Computed values

BiGa2AlN4 in C2
functional: revPBE0
computed VBM–CBM gap: 1.83 eV

Co4Ni3Ga in I4/mmm, on the lattice of Pt4Ni3Ga
functional: LDA
computed VBM–CBM gap: 0.00 eV

BaCeCo2O6 in P4/mmm, at 4 GPa
functional: PBEsol
remark: doubtful
net spin moment: 0.21 μB/atom

Mn2Ga2Si in P-3m1, -1% biaxial strain in the (0001) plane
functional: PBEsol
average DOS within approximately ±0.2 eV of the Fermi level: 0.629 states/eV per atom
spin polarization around the Fermi energy: 27.20 %
maximum local spin moment: 1.740 μB
magneto-crystalline anisotropy energy per atom (positive values indicate an easy axis): 0.139 meV atom⁻¹
K_MCA (> 0 for an easy axis): 1.641 MJ/m³
orbital magnetic moment μL of the most magnetic species: 0.025 μB

Cu2GaAlS4 in Fmm2
functional: PBEsol
remark: doubtful: it relaxed to a cell whose proportions differ from the given one's by over 8%
cell volume per atom: 18.1 A^3/atom

Zn3Hg3Se5Te in P3m1
functional: Stillinger-Weber (force field)
cell volume per atom: 26.1 A^3/atom

AuAlO2 in R3m
functional: PBEsol
cell volume per atom: 12.5 A^3/atom

Ta5Rh in Cmmm, +3% uniaxial strain along [100]
functional: r²SCAN
computed VBM–CBM gap: 0.00 eV

AuSi2 in Pbca, +3% shear strain between [100] and [001]
functional: r²SCAN
strain energy: 2.764 meV atom⁻¹
shearing stress: 1.687 GPa

Li3VO4 in P2/c, -2% uniaxial strain along [010]
functional: PET-MAD-S 1.6+D3(BJ) (machine-learned potential)
strain energy: 1.779 meV atom⁻¹
axial stress under uniaxial loading (tensile positive): -3.638 GPa

TiW2O8 in P-3m1, on the lattice of ZrW2O8
functional: r2SCAN+D3(BJ)
remark: doubtful: it relaxed to a cell whose proportions differ from the given one's by over 8%
CBM effective mass: 0.98 m_e

Mo2Ag3Co3 in Amm2, -3% uniaxial strain along [010]
functional: PBEsol+DMFT
largest lasting magnetic moment of any d shell in the paramagnetic regime: 0.323 μB
max. instantaneous d moment: 1.868 μB
quasi-particle mass in units of the bare band mass: 1.421